Task: estimate the PBEsol result for a neutral cobalt vacancy (VCo) in Fe$_2$Co in I4/mmm (27 atoms/cell).
Answer: electronic DOS in a window of about ±0.4 eV centered on the Fermi energy 0.725 states/eV per atom, spin polarisation of the electronic states near the Fermi level -36.46 %, total magnetic moment per cell 60.79 μB and maximum spin magnetic moment on a single atom 2.718 μB

Task: estimate the PBEsol result for a neutral platinum vacancy (Vac$_{Pt}$) in VFePtPd in I$\bar{4}$m2 (32 atoms/cell) (remark: doubtful).
Answer: electronic DOS in a window of about ±0.4 eV centered on the Fermi energy 0.953 states/eV per atom, spin polarisation of the electronic states near the Fermi level -55.36 %, total magnetic moment per cell 11.19 μB and maximum spin magnetic moment on a single atom 2.616 μB